Q: What does r²SCAN give for MoTi2Si6 [C222]?
A: The imaginary part of the interband dielectric function at 3 eV is 18 and the imaginary part of the interband dielectric function at 5 eV is 24.

Task: estimate the r²SCAN result for Ga2Cu4Ba3 [C2/m].
Answer: hyperbolic bandwidth 0.00 eV and average interband ε₂ between 800 and 2500 nm 32

Q: What does r2SCAN+rVV10 give for Te (tellurium) [Pnnm]?
A: The imaginary part of the interband dielectric function at 0.5 eV is 23, the imaginary part of the interband dielectric function at 0.75 eV is 5.5, the imaginary part of the interband dielectric function at 1 eV is 3.6, the imaginary part of the interband dielectric function at 1.25 eV is 3.3, the imaginary part of the interband dielectric function at 1.5 eV is 3.8 and the imaginary part of the interband dielectric function at 2 eV is 13.

Q: What does HSE06 give for Cs6U5O12(AsO4)4 [P-1]?
A: The theoretical Eg^dir is 4.20 eV, the theoretical band gap in the presence of spin-orbit coupling is 3.82 eV and the theoretical min. direct gap (incl. SOC) is 3.84 eV.

Q: What does r2SCAN+rVV10 give for GaRhCaSr [R3m]?
A: The mean net atomic charge of Sr from Bader analysis is 1.08 e, the mean net atomic charge of Ca from Bader analysis is 0.91 e, the mean net atomic charge of Rh from Bader analysis is -1.68 e and the mean net atomic charge of Ga from Bader analysis is -0.31 e.

Q: What does HSE06 give for LiTlHgS2 [C2/m]?
A: The theoretical Eg^dir is 2.15 eV, the theoretical band gap in the presence of spin-orbit coupling is 1.63 eV and the theoretical min. direct gap (incl. SOC) is 2.07 eV.

Q: What does r²SCAN give for YZn12 [I4/mmm]?
A: The elastic modulus c11 is 201 GPa, the elastic modulus c12 is 34.7 GPa, the elastic modulus c13 is 60.2 GPa, the elastic modulus c33 is 146 GPa, the elastic modulus c44 is 62.9 GPa and the elastic modulus c66 is 52.0 GPa.

Q: What does r²SCAN give for ordered Hf0.5Ti0.5RhBi [Pm]?
A: The electron band mass is 2.50 m0.

Q: What does r2SCAN+rVV10 give for Ba2AgGa [R3m]?
A: The plasma energy ħω_p is 2.33 eV, the root mean square (RMS) electron velocity on the Fermi surface is 4.13 ×10⁵ m/s, the product of electrical resistivity ρ and carrier mean free path λ is 40.6 ×10⁻¹⁶ Ω m², the minimum plasma frequency is 2.05 eV, the maximum Drude plasma frequency is 2.46 eV and the ρλ along the most favorable axis is 37.8 ×10⁻¹⁶ Ω m².

Q: What does r2SCAN shifted to the HSE06 gap give for TaMnRuSn [F-43m]?
A: The long-wavelength index of refraction is 4.48, the optical dielectric constant is 20.1, the n(589 nm) is 5.52, the direct absorption onset at α = 1 μm⁻¹ is 1.67 eV, the theoretical absorption onset relative to the band gap is 0.91 eV and the direct absorption onset at α = 10 μm⁻¹ is 2.20 eV.

Task: estimate the r2SCAN+rVV10 result for C6H6BrCuNO4 [P21/c].
Answer: Cu magnetic moment 0.66 μB and Br magnetic moment 0.07 μB

Task: estimate the r2SCAN+rVV10 result for zircosulfate (Zr(SO4)2·4H2O).
Answer: electron effective mass parallel to the layers 4.7 m0, electron DOS effective mass 8.5 m0, effective density of states in the conduction band at 300 K 6.3e+20 cm⁻³, energy separation to the next conduction band 0.00 eV, hole mass 6.5 m0 and in-plane hole effective mass m*h,∥ 7.0 m0

Q: What does r²SCAN give for GaPdIrSc [F-43m]?
A: The number of electrons in occupied 4s states per Ga atom is 1.2, the EF-referenced center of mass of the occupied Ga 4s partial DOS is -7.42 eV, the number of electrons in occupied 4p states per Ga atom is 2.4 and the EF-referenced center of mass of the occupied Ga 4p partial DOS is -3.88 eV.

Task: estimate the r2SCAN+rVV10 result for Tl3InSn3S8 [R-3m].
Answer: ρλ figure of merit along the worst transport axis 29.9 ×10⁻¹⁶ Ω m²

Task: estimate the r2SCAN+rVV10 result for CuPtCl5 [C2/c].
Answer: mean atomic volume 23.0 Å³/atom

Q: What does HSE06 give for Sn2AgCa4Na [R-3m]?
A: The theoretical bandgap is 0.00 eV.